N1 Ti4 in Pm$\bar{3}$m, No. 221, constrained to the Zr$_4$N lattice; WC; density of states within about 0.2 eV of the Fermi level 1.363 states/eV per atom; largest spin moment on one atom 0.004 μB
MgNiCuZn in F-43m, at 7.5 GPa; DFT-r2SCAN; density of states within about 0.2 eV of the Fermi level 0.383 states/eV per atom; mean Fermi velocity 8.348 10⁵ m/s
Mo1 S2 Se2 V1 in P$\bar{6}$m2, No. 187; DFT (LDA); density of states within about 0.2 eV of the Fermi level 0.539 states/eV per atom; spin polarisation near the Fermi level -27.46 %; largest spin moment on one atom 0.475 μB
Ta2AlC MAX phase in P63/mmc, +2.4% biaxial strain in the (10-10) plane, other dimensions held; DFT-r2SCAN; density of states within about 0.2 eV of the Fermi level 0.336 states/eV per atom; energy relative to the unstrained cell 23.78 meV/atom; mean in-plane stress, positive in tension 10.37 GPa
Ag1 F6 Sn1 in P$\bar{1}$, No. 2, +3% equibiaxial strain in (001); DFT-r2SCAN; density of states within about 0.2 eV of the Fermi level 0.605 states/eV per atom; energy relative to the unstrained cell 1.379 meV/atom; mean in-plane stress, positive in tension 0.456 GPa
As1 Te1 Zn1 in Pmn2$_1$, No. 31, constrained to the CoAsTe lattice; DFT-PBEsol; density of states within about 0.2 eV of the Fermi level 0.384 states/eV per atom; Drude plasma energy (mean over directions) 5.835 eV; resistivity times mean free path, ρλ (mean over directions) 12.24 10⁻¹⁶ Ω m²
Al1 O1 Sc3 in Pmmm, No. 47, constrained to the Sc$_3$InO lattice; optB88-vdW; density of states within about 0.2 eV of the Fermi level 0.597 states/eV per atom
Pt1 Ta5 in Cmmm, No. 65; DFT-HSE06; density of states within about 0.2 eV of the Fermi level 0.611 states/eV per atom
RhCu5 in Cmmm, +5.4% shear strain between [100] and [001]; DFT-r2SCAN; density of states within about 0.2 eV of the Fermi level 0.436 states/eV per atom; energy relative to the unstrained cell 9.538 meV/atom; shear stress 4.578 GPa
Ir2 Sc1 Ta1 in Cmmm, No. 65; WC; density of states within about 0.2 eV of the Fermi level 0.747 states/eV per atom; mean Fermi velocity 4.369 10⁵ m/s
Sr2AgGa3 in P-6m2; DFT-r2SCAN; density of states within about 0.2 eV of the Fermi level 0.708 states/eV per atom; Drude plasma energy (mean over directions) 4.537 eV; Drude plasma energy (in the basal plane) 4.729 eV; Drude plasma energy (along c) 4.125 eV; resistivity times mean free path, ρλ (mean over directions) 13.04 10⁻¹⁶ Ω m²; resistivity times mean free path, ρλ (in the basal plane) 12.85 10⁻¹⁶ Ω m²
Bi1 In2 Sb1 Te6 in Cm, No. 8, sheared by +2.25% between the [100] and [010] axes; r²SCAN+D3(BJ) (remark: doubtful: the k-mesh, or the interpolation on it, may be too coarse); density of states within about 0.2 eV of the Fermi level 0.080 states/eV per atom
Fe1 Pd5 in P$\bar{6}$2m, No. 189; DFT-r2SCAN (remark: doubtful: two programs disagree under PBEsol); density of states within about 0.2 eV of the Fermi level 0.642 states/eV per atom
Cu1 Pd1 Sc2 in P4/mmm, No. 123; optB88-vdW; density of states within about 0.2 eV of the Fermi level 0.736 states/eV per atom; mean Fermi velocity 4.734 10⁵ m/s; shear modulus (Hill average) 38.47 GPa; Young's modulus (Hill average) 102.6 GPa; elastic constant C11 141.2 GPa; elastic constant C12 83.77 GPa
C4 Ta1 Ti2 W1 in R3m, No. 160, constrained to the WTi$_2$VC$_4$ lattice; DFT-HSE06; density of states within about 0.2 eV of the Fermi level 0.256 states/eV per atom
ordered ZnS$_{0.2}$Se$_{0.6}$Te$_{0.2}$ in R3m, No. 160, constrained to the Sn$_5$SSe$_3$Te lattice; vdW-DF-C09; density of states within about 0.2 eV of the Fermi level 0.540 states/eV per atom
Ca6 Mg2 O1 in Fm$\bar{3}$m, No. 225; DFT-r2SCAN; density of states within about 0.2 eV of the Fermi level 0.722 states/eV per atom
ordered Ca$_3$In$_{0.5}$Ga$_{0.5}$O in Fm$\bar{3}$m, No. 225, at p = 1 GPa; DFT-HSE06; density of states within about 0.2 eV of the Fermi level 0.583 states/eV per atom
LuTiN2 in R-3m, on the lattice of YTiN2; r²SCAN-L; density of states within about 0.2 eV of the Fermi level 0.389 states/eV per atom; mean Fermi velocity 4.915 10⁵ m/s
D1a WNi$_4$; r²SCAN+SOC; density of states within about 0.2 eV of the Fermi level 0.863 states/eV per atom
Al1 Hf1 N1 Sc2 in P4/mmm, No. 123, constrained to the Sc$_2$TiAlN lattice; LDA+SOC; density of states within about 0.2 eV of the Fermi level 0.514 states/eV per atom
ZrVNb2N4 in P3m1, on the lattice of ZrTaNb2N4; TPSS; density of states within about 0.2 eV of the Fermi level 0.285 states/eV per atom
Ag1 Cd3 Pt4 in I4/mmm, No. 139; optB88-vdW; density of states within about 0.2 eV of the Fermi level 0.303 states/eV per atom
Sn2 Te3 in R$\bar{3}$m, No. 166; optB88-vdW; density of states within about 0.2 eV of the Fermi level 0.575 states/eV per atom